Simulation summary

rev-vdW-DF2 run on atomic H adsorbed on Mo(321) precovered with 7.2 C per nm², 1.11 nm² cell (remark: the surface itself rearranges) finished: shortest bond from adsorbate H to surface Mo = 1.88 Å